Calculated properties

H2O2 adsorbed on the (111) face of iridium already covered with 1.9 cyclopentadienyl ligands per square nanometer, surface cell area 1.61 nm²
functional: r2SCAN+rVV10//rev-vdW-DF2
remark: the same calculation in rev-vdW-DF2 missed its lab check on clean surfaces; the layer has a lower arrangement that the search missed; the clean surface's cell may differ in width
change in adsorption energy from the clean surface (positive if weaker): -0.02 eV

HI* on Rh(111) at an EtCp precoverage of 1.9 nm⁻², surface cell area 1.57 nm²
functional: r2SCAN+rVV10//rev-vdW-DF2
remark: the same calculation in rev-vdW-DF2 missed its lab check on clean surfaces; an adsorbed state may be short-lived; the clean surface was searched harder than the layer; the slab's lower magnetic state isn't used; the clean surface's cell may differ in width
change in adsorption energy from the clean surface (positive if weaker): 0.24 eV

NiCp(NO) adsorbed on Al/Ni-terminated NiAl(110) precovered with 3.0 (Cp) per nm², 1.64 nm² cell
functional: rev-vdW-DF2
remark: this method missed its lab check on clean surfaces; the clean surface's cell may differ in width
change in adsorption energy from the clean surface (positive if weaker): 0.52 eV

IrCl(CO)3(ads) on (Al,Ir)-terminated IrAl(110) with CH3(ads) already present at 5.9 nm⁻², surface cell area 1.02 nm²
functional: RPBE//rev-vdW-DF2
remark: the same calculation in rev-vdW-DF2 missed its lab check on clean surfaces; an adsorbed state may be short-lived; it may split as it lands
change in adsorption energy from the clean surface (positive if weaker): 1.07 eV

CH3CH2OH adsorbed on the Mo(110) surface precovered with 8.9 × 10^14 Cl atoms/cm², surface cell area 1.12 nm²
functional: RPBE//rev-vdW-DF2
remark: the same calculation in rev-vdW-DF2 missed its lab check on clean surfaces; it binds differently on the clean surface
change in adsorption energy from the clean surface (positive if weaker): 0.33 eV

ScCp2Cl adsorbed on Al/Sc-terminated Al3Sc(111) precovered with 6.9 CH3 per nm², surface cell area 2.03 nm²
functional: optB88-vdW//rev-vdW-DF2
remark: the same calculation in rev-vdW-DF2 missed its lab check on clean surfaces; it binds differently on the clean surface
change in adsorption energy from the clean surface (positive if weaker): 0.51 eV

atomic I adsorbed on Si-terminated CoSi2(111) precovered with 2.7 Me-amd per nm², 1.49 nm² cell, Me-amd: N,N'-dimethylacetamidinate
functional: rev-vdW-DF2
remark: this method missed its lab check on clean surfaces; the layer rearranges into a lower form than its reference; the layer has a lower arrangement that the search missed; the clean surface's cell may differ in width
change in adsorption energy from the clean surface (positive if weaker): -0.29 eV

SiH3SiH2 adsorbed on the Si-terminated TaSi2(10-12) surface precovered with 11.8 Si atoms/nm², surface cell area 1.53 nm²
functional: RPBE//rev-vdW-DF2
remark: the same calculation in rev-vdW-DF2 missed its lab check on clean surfaces; the clean surface was searched harder than the layer
change in adsorption energy from the clean surface (positive if weaker): 0.07 eV

HCOOH adsorbed on the MeCp-precovered Ru(0001) surface (1.9 MeCp/nm²), surface cell area 1.59 nm²
functional: rev-vdW-DF2
remark: this method missed its lab check on clean surfaces; the clean surface's cell may differ in width
change in adsorption energy from the clean surface (positive if weaker): 0.03 eV

RhCl(CO)2 on Al/Rh-terminated RhAl(110) with 5.9 preadsorbed Cl atoms/nm², surface cell area 1.01 nm²
functional: rev-vdW-DF2
remark: this method missed its lab check on clean surfaces; an adsorbed state may be short-lived; it may split as it lands
change in adsorption energy from the clean surface (positive if weaker): 1.23 eV

SiH2I2 adsorbed on Si-terminated Mo3Si(110) precovered with 3.7 PF3 per nm², 1.35 nm² cell
functional: optB88-vdW//rev-vdW-DF2
remark: the same calculation in rev-vdW-DF2 missed its lab check on clean surfaces; the layer rearranges into a higher form than its reference, and a lower one may exist; an adsorbed state may be short-lived; it may split as it lands
change in adsorption energy from the clean surface (positive if weaker): 0.78 eV

Ti(CH3)2Cp2 adsorbed on Si-terminated C54-TiSi2(111) precovered with 8.8 Cl per nm², surface cell area 1.82 nm²
functional: rev-vdW-DF2
remark: this method missed its lab check on clean surfaces; the surface itself rearranges; the layer rearranges into a lower form than its reference; may include a further rebuilding of the surface; it binds differently on the clean surface
change in adsorption energy from the clean surface (positive if weaker): -0.11 eV

adsorbed Si2Cl6 on a NiSi(111) surface terminated by nickel and silicon and already carrying 1.9 acetylacetonate ligands per square nanometer, 1.54 nm² cell, acac: acetylacetonate
functional: RPBE//rev-vdW-DF2
remark: the same calculation in rev-vdW-DF2 missed its lab check on clean surfaces; the clean surface's cell may differ in width
change in adsorption energy from the clean surface (positive if weaker): 0.03 eV

Al(CH3)2Cl adsorbed on Al-terminated RuAl(100) precovered with 1.9 dmbd per nm², 1.61 nm² cell, dmbd: 2,3-dimethylbutadiene
functional: optB88-vdW//rev-vdW-DF2
remark: the same calculation in rev-vdW-DF2 missed its lab check on clean surfaces; the clean surface's cell may differ in width
change in adsorption energy from the clean surface (positive if weaker): 0.15 eV

AlCl3 adsorbed on Al-terminated Al3Ta(110) precovered with 15.1 F per nm², 1.4 nm² cell
functional: optB88-vdW//rev-vdW-DF2
remark: the same calculation in rev-vdW-DF2 missed its lab check on clean surfaces; the surface itself rearranges; the layer rearranges into a lower form than its reference; it may split as it lands; the search may have missed a lower arrangement of the layer; may include a further rebuilding of the surface; it binds differently on the clean surface
change in adsorption energy from the clean surface (positive if weaker): 0.65 eV

SiH2I adsorbed on Ni-terminated δ-Ni2Si(100) (axes b < a < c) precovered with 2.9 PF3 per nm², 1.05 nm² cell
functional: optB88-vdW//rev-vdW-DF2
remark: the same calculation in rev-vdW-DF2 missed its lab check on clean surfaces; the layer rearranges into a higher form than its reference, and a lower one may exist; a pose with a barely broken bond is lower; an adsorbed state may be short-lived
change in adsorption energy from the clean surface (positive if weaker): 0.24 eV

Al(CH3CH(CH2)CH3)3 adsorbed on Al-terminated θ-CuAl2(001) precovered with 7.1 Cl per nm², surface cell area 1.83 nm²
functional: r2SCAN+rVV10//rev-vdW-DF2
remark: the same calculation in rev-vdW-DF2 missed its lab check on clean surfaces; the surface itself rearranges; it may split as it lands; an adsorbed state may be short-lived; it binds differently on the clean surface
change in adsorption energy from the clean surface (positive if weaker): 0.41 eV

RhF6 adsorbed on Si-terminated MnP-type RhSi(011) (axes b < a < c) precovered with 7.6 I per nm², 1.58 nm² cell
functional: rev-vdW-DF2
remark: this method missed its lab check on clean surfaces; the layer rearranges into a higher form than its reference, and a lower one may exist; it may split as it lands
change in adsorption energy from the clean surface (positive if weaker): 1.82 eV

atomic I adsorbed on Co/Si-terminated CoSi(100) precovered with 0.6 iPr-dad per nm², 1.56 nm² cell, iPr-dad: 1,4-diisopropyl-1,4-diazabutadiene
functional: RPBE//rev-vdW-DF2
remark: the same calculation in rev-vdW-DF2 missed its lab check on clean surfaces; the clean surface's cell may differ in width
change in adsorption energy from the clean surface (positive if weaker): -0.03 eV

Ni(CO)4 on the Si-terminated (111) surface of NiSi2 precovered with 15.6 Ni/nm², surface cell area 1.15 nm²
functional: r2SCAN+rVV10//rev-vdW-DF2
remark: the same calculation in rev-vdW-DF2 missed its lab check on clean surfaces; an adsorbed state may be short-lived; it may split as it lands; it binds differently on the clean surface
change in adsorption energy from the clean surface (positive if weaker): -1.09 eV